First-principles data

Ge (Fd-3m, #227), ordered alloy with S substituting for 1 of 16 Ge atoms, neutral Ge$_{15}$S supercell, space group R3m, uniaxial tension along [111], all other stress components relaxed
functional: HSE06 on r2SCAN geometries
remark: on a coarse k-mesh that may miss the band edges
HOMO–LUMO gap at the maximum r2SCAN stress (zero if the dopant introduces carriers): 0.00 eV

BAs (F-43m, #216), under [221] uniaxial tensile stress
functional: HSE06 on r2SCAN geometries
remark: on a coarse k-mesh that may miss the band edges
E$_g$ at σ$_{max}$(r2SCAN): 0.58 eV